{"compound": "MoCl2 on N-precovered Mo(110) (7.1 N/nm²)", "system": "1.12 nm² cell", "method": "rev-vdW-DF2", "remark": "the layer rearranges into a higher form than its reference, and a lower one may exist", "d_min(Mo_ads-Mo_surf) [angstrom]": 2.56, "shortest interfacial Cl–Mo bond, adsorbate Cl to surface Mo [angstrom]": 2.57, "maximum Mo-Cl bond length within the adsorbate [angstrom]": 2.63}
{"compound": "MoNF4 adsorbed on Mo/N-terminated β-Mo2N(001)", "method": "rev-vdW-DF2", "d_min(Mo_ads-Mo_surf) [angstrom]": 2.89, "shortest interfacial F–Mo bond, adsorbate F to surface Mo [angstrom]": 2.01, "shortest interfacial N–Mo bond, adsorbate N to surface Mo [angstrom]": 2.02, "maximum Mo-F bond length within the adsorbate [angstrom]": 2.33, "d(Mo–N) in the adsorbate [angstrom]": 1.73}